Calculated properties

With r2SCAN meta-GGA, we obtain for a neutral vacancy on the Ag sublattice in Pd3AgCu2 in P4/mmm, tetragonal (24 atoms per supercell) (remark: doubtful) an electronic DOS in a window of about ±0.4 eV centered on the Fermi energy of 1.113 states/eV per atom.

With r2SCAN meta-GGA, we obtain for an Ag dopant on an In site in Pd4In3 in R-3, rhombohedral (site fraction 1/12) an electronic DOS in a window of about ±0.4 eV centered on the Fermi energy of 0.373 states/eV per atom.

Calculations on a neutral Fe-on-Ge antisite defect in Fe3Ge in Pm-3n, cubic (32 atoms per supercell) with DFT (PBEsol) yield an electronic DOS in a window of about ±0.4 eV centered on the Fermi energy of 0.785 states/eV per atom, a degree of spin polarisation around EF of -10.04 %, a total spin moment ms of the cell of 55.05 μB and a largest on-site spin moment of 2.291 μB.

With r2SCAN+SOC, we obtain for a Ti dopant on a Mo site in Mo2C in P-31m, trigonal (site fraction 1/18) an electronic DOS in a window of about ±0.4 eV centered on the Fermi energy of 0.585 states/eV per atom.

Calculations on ordered Ba0.875Ca0.125 in Fm-3m, cubic with MS-PBEl yield an electronic DOS in a window of about ±0.4 eV centered on the Fermi energy of 1.695 states/eV per atom.

Calculations on ordered Ta5Ge2.5Si0.5 in F222, orthorhombic with r2SCAN+SOC yield an electronic DOS in a window of about ±0.4 eV centered on the Fermi energy of 0.356 states/eV per atom.

Calculations on Ga substituting for Al (site 4 of 4) in CaMg3Al8 in P3m1 (1 in 24) with HSE12 yield an electronic DOS in a window of about ±0.4 eV centered on the Fermi energy of 0.359 states/eV per atom.

Calculations on a neutral Al-on-Si antisite defect in ScAl2Si in I-4m2, tetragonal (36 atoms per supercell) with r2SCAN meta-GGA yield an electronic DOS in a window of about ±0.4 eV centered on the Fermi energy of 0.355 states/eV per atom.

With HLE17, we obtain for a neutral Zr-on-Mg antisite defect (next to 5 Au, 4 Mg and 4 Zr) in Mg3ZrAu2 in Pmc2_1, orthorhombic (24 atoms per supercell) an electronic DOS in a window of about ±0.4 eV centered on the Fermi energy of 0.616 states/eV per atom.

Calculations on ZrFe in Pm-3m, cubic with optPBE-vdW yield an electronic DOS in a window of about ±0.4 eV centered on the Fermi energy of 0.705 states/eV per atom.

Calculations on a neutral Ca vacancy in Ca2AgIn5 in I4/mmm (32-atom cell) with DFT-LDA yield an electronic DOS in a window of about ±0.4 eV centered on the Fermi energy of 0.502 states/eV per atom.

With r2SCAN meta-GGA, we obtain for a neutral N-on-C antisite defect in Hf2Zr2CN3 in R-3m, rhombohedral (32 atoms per supercell) an electronic DOS in a window of about ±0.4 eV centered on the Fermi energy of 0.284 states/eV per atom.

Calculations on ordered Hf1.5Ti0.5Pd in P4mm, tetragonal with SOGGA yield an electronic DOS in a window of about ±0.4 eV centered on the Fermi energy of 0.713 states/eV per atom.

Calculations on CoAl2 in Fm-3m, cubic with BEEF-vdW yield an electronic DOS in a window of about ±0.4 eV centered on the Fermi energy of 0.619 states/eV per atom.

With DFT-LDA, we obtain for YRuSi in P4/nmm an electronic DOS in a window of about ±0.4 eV centered on the Fermi energy of 0.652 states/eV per atom.

Calculations on ordered Si1.5Ge0.5C in Pmn2_1, orthorhombic with GFN1-xTB (tight binding) yield an electronic DOS in a window of about ±0.4 eV centered on the Fermi energy of 0.123 states/eV per atom.